DFT results

Crystal, Space group, Case, Functional, Remark, ΔEf [eV]
Co3Pt5, Cmmm, "neutral Pt monovacancy (site 3 of 3), 32-atom cell, Co-rich", r2SCAN, doubtful, 1.76
Mo2Se3Te, R3m, "neutral Se vacancy (site 1 of 3), 24-atom cell, from the pure elements", SOGGA11, doubtful: it includes the strain energy of another functional's geometry, 2.55
Cu2CdSnS3Se, Cm, "neutral Cu monovacancy, 32-atom cell, from the pure elements", AM05, doubtful: it includes the strain energy of another functional's geometry, 0.71
Co4B6O13, I-43m, "neutral Cu interstitial, 46-atom cell, from the pure elements", r2SCAN+rVV10, not the ground state, 2.42
Co5Pd4Ni3, Cm, "neutral Co-on-Pd antisite (next to 4 Co, 2 Ni and 6 Pd), 36-atom cell, from the pure elements", r2SCAN, doubtful: it includes the strain energy of another functional's geometry, -0.24
Ca2Al2Se5, P-3m1, "neutral Se interstitial, 36-atom cell, from the pure elements", optB88-vdW, doubtful: it includes the strain energy of another functional's geometry, 1.96
HfWZn4, F-43m, "neutral W-on-Hf antisite, 24-atom cell, from the pure elements", PBEsol, -, 1.08
Ti12ZnGa3, P4/mmm, "neutral Ti monovacancy (site 2 of 5), 32-atom cell, from the pure elements", PBEsol, -, 1.84